DFT results

AgCdSb (F-43m) by MACE-MPA-0 (machine-learned potential) → atomic volume 24.8 Å³/atom
Ga6Te3Se2S, atomically thin sheet by PBE → mean NN distance 2.503 Å, height difference Δz between the highest and lowest atoms 5.204 Å, unit cell dimension a 3.962 Å, unit-cell parameter b 23.11 Å, mean separation ⟨d⟩ between selenium and its 3 closest neighbors 2.524 Å, mean separation ⟨d⟩ between sulfur and its 3 closest neighbors 2.412 Å
Cr3AlO4Cl4, neutral O vacancy (next to 4 Cr) in a sheet, 24-atom cell by LDA → calculated largest Eg near the Fermi energy 0.395 eV, calculated energy gap between occupied and unoccupied states 0.395 eV
hexagonal gallium telluride, atomically thin sheet, layer count 3 by PBE+D3(BJ) → mean NN distance 2.561 Å, height difference Δz between the highest and lowest atoms 21.75 Å, avg. interlayer spacing 8.370 Å
ordered LiCl0.5Br0.5 (P4/mmm) by PBE → calculated largest Eg near the Fermi energy 5.488 eV, calculated energy gap between occupied and unoccupied states 5.488 eV
ordered Ga0.5Al0.5Sb (P3m1), neutral Ga-on-Sb antisite defect (next to 3 Al and 1 Ga), 36-atom host supercell, chemical potentials taken from the elemental phases by MACE-MPA-0 (machine-learned potential) → defect formation energy 1.19 eV
NiIrGe2 (Pmn21) by PW91 → density of states within about 0.4 eV of the Fermi energy 0.258 states/eV per atom
HfSiN2O (P21), In at the Si position, substituted fraction x = 1/6 by r2SCAN → net spin magnetization integrated over the cell 1 μ_B, max. atomic spin moment ms 0.495 μ_B
Ruddlesden–Popper Cs2CdCl4 (I4/mmm), (100) surface, 10.8 Å film by PBE → mean NN distance 2.871 Å, z_max − z_min of the slab's atomic positions 8.695 Å, shortest nearest-neighbor distance 2.522 Å
Ba4F4ICl3 (I4mm) by HSE06@PBE → calculated E_gap 5.82 eV
Ta3B4 (Immm) by WC → density of states within about 0.2 eV of the Fermi energy 0.261 states/eV per atom
CuPt-ordered Ga0.5Al0.5As(11-20) slab, film thickness 6.0 Å by revPBE+D3(BJ) → calculated E_gap 0.24 eV
chalcopyrite SnBeP2(110) slab, film thickness 7.6 Å by HSE06@PBE → E_vac − E_VBM 5.61 eV
Na6SbPS8 (P-4) by MACE-MPA-0 (machine-learned potential) → bulk elastic modulus 22 GPa
CdI2-type tin diselenide, atomically thin sheet, layer count 2 by LDA → E_vac − E_VBM 6.14 eV
beta-magnesium chloride, atomically thin sheet, layer count 4 by rev-vdW-DF2 → energy of cleavage 0.21 J m-2